DFT results

rev-vdW-DF2 gives the (110) surface of HfNi8 (I4/mmm) (10.7 Å film) (remark: doubtful: it includes the strain energy of another functional's geometry) a surface energy per unit area of 2.49 J m-2.

DFT-r2SCAN predicts that Al₂GeO₅ (Cmcm, #63) has a conduction-band effective mass of 0.46 m_0.

DFT-PBEsol predicts that a neutral Sn vacancy (site 2 of 3) in AuSn4Sb3 (Pmn21) (32-atom cell) (remark: doubtful: a label or description may not fit the structure that was computed) has a mean density of states in a window of roughly ±0.4 eV centred on EF of 0.377 states/eV per atom.

DFT-r2SCAN gives the Bi_Se defect in BeZnSeTe (R3m, #160) (1 in every 7 substituted) a unit-cell parameter a of 4.057 Å, a c lattice constant of 19.58 Å, a ⟨d⟩ from the doped site to its 4 NNs of 2.620 Å and a change in average atomic volume of 2.622 %.

DFT-HSE06 predicts that a neutral Zn-on-Cd antisite in Cd3ZnSe4 (P-43m) (32-atom cell, from the pure elements) (remark: doubtful: it includes the strain energy of another functional's geometry) has an energy of formation of -0.19 eV.

DFT-PBEsol gives the (010) facet of Ba₅Bi₂O₂ (C2/m, #12) (5.5-Å-thick slab) a WF of 2.09 eV.

rVV10 predicts that Tl₃Ga₃Se₄Te₂ (Cm, #8) has a heat of formation of -0.27 eV per atom.

DFT-PBEsol predicts that the Co_Zn defect in cubic ZnS (6.25% Co-doped) has a cell spin magnetic moment of 3 Bohr magnetons and a highest spin magnetic moment among all atomic sites of 2.101 Bohr magnetons.

DFT-PBEsol predicts that the neutral Pd_Au defect in PdAu₂Ag₅ (Pbam, #55) (32-atom supercell) has a mean density of states in a window of roughly ±0.4 eV centred on EF of 0.287 states/eV per atom.

DFT-PBEsol gives SrMgAg₂Zn₂ (P3̄m1, #164) a heat of formation of -0.23 eV per atom.

DFT-HSE06 predicts that the (110) facet of ZrCd (P4/nmm, #129) (4.3-Å-thick slab) has a WF of 3.63 eV.

r²SCAN+rVV10 predicts that ScTi₇Ni₄ (Imma, #74) (intermediate pair) has a mean density of states in a window of roughly ±0.4 eV centred on EF of 1.072 states/eV per atom and a defect pairing energy (negative when pairing is favourable) of 0.055 eV.

DFT (LDA) gives PdNiPtSi₂ (Pmc2₁, #26) (remark: doubtful: it includes the strain energy of another functional's geometry) an alloy formation enthalpy from the P4/mbm parent compounds PdNi₂Si₂ and PdPt₂Si₂ of 25.18 meV atom⁻¹.

DFT-r2SCAN gives Sc₄AsSe₄ (I4/m, #87) a unit-cell parameter a of 8.590 Å, a c lattice constant of 5.478 Å, a density ρ of 4.689 g/cc, a mean distance to the closest neighbouring atom of 2.656 Å and an average distance from Se to its 5 nearest neighbors of 2.744 Å.

DFT-HSE06 gives the Sn_Ga defect in Sc₂ZnGa (P4/mmm, #123) (1 in every 8 substituted) a mean density of states in a window of roughly ±0.4 eV centred on EF of 0.446 states/eV per atom.

PET-OMAD-S (machine-learned potential) predicts that Au₆AgIn₂ (P4₂/mnm, #136) has a volume per atom of 17.7 Å3/atom.